Simulation summary

* InNbF$_{5}$ [Imma]: hybrid DFT (HSE06) calculated VBM–CBM gap 2.3 eV
* Pb2NiWO6 [Fm-3m]: hybrid DFT (HSE06) calculated minimum direct band gap 3.90 eV, calculated band-gap energy (incl. SOC) 3.50 eV
* Ba$_{2}$AgAu [Pmc2$_{1}$]: DFT (r2SCAN) small-sphere absorption in water over the 400–700 nm range 36 μm²/μm³, small-sphere absorption in water over the 700–1350 nm range 8.1 μm²/μm³
* La$_{4}$Pd$_{3}$Au$_{5}$ [Pm]: DFT (r2SCAN) DOS at the Fermi level 0.49 per eV per atom
* Ca$_{2}$GeTe$_{3}$ [Immm]: r2SCAN+rVV10 electron density-of-states effective mass 1.1 m₀, N$_{c}$ at room temperature 3e+19 cm^-3, energy of the next conduction band above the lowest one 1.53 eV, effective hole mass 0.20 m₀, DOS effective mass m*$_{DOS}$ (holes) 2.1 m₀, 300 K effective density of valence-band states N$_{V}$ 7.7e+19 cm^-3
* VAs [I4$_{1}$md]: DFT (r2SCAN) L* (CIELAB colour) 74, a* coordinate in CIELAB color space 2, CIELAB b* 3, chroma (C*$_{ab}$) 4
* ScGaCr$_{2}$O$_{6}$ [R3]: r2SCAN+U second-order elastic constant C$_{15}$ -10.3 GPa
* Sr4BiAsO [I4mm]: GW (G0W0 from r2SCAN) calculated minimum direct band gap 2.22 eV, Z$_{VBM}$ 0.77, Z$_{CBM}$ 0.79, calculated band-gap energy (incl. SOC) 1.76 eV, calculated spin-orbit-corrected direct band-gap energy 1.82 eV